[PET-OMat-S (machine-learned potential)] rhombohedral BaHfBi₂ [#166]: shear modulus (Hill average) = 23.60 GPa, Young's modulus (Hill average) = 60.03 GPa, elastic constant C11 = 70.04 GPa, elastic constant C12 = 21.78 GPa, elastic constant C13 = 35.06 GPa, elastic constant C33 = 73.02 GPa